DFT results

Calculations on the (100) surface of YPt2Cu2 [I4/mmm] (7.5 Å film) with DFT-HSE06 yield a calculated band gap of 0.0 eV.
With OFR2, we obtain for cubic HfRhNiSn [F-43m] a calculated band gap of 0.0 eV.
Calculations on NbWMo2 [F-43m] with r2SCAN+SOC yield a calculated band gap of 0.0 eV.
With DFT-HSE06, we obtain for the (100) facet of tetragonal In2GaAs2Sb [I-4m2] (film thickness 4.3 Å) a calculated band gap of 1.2 eV.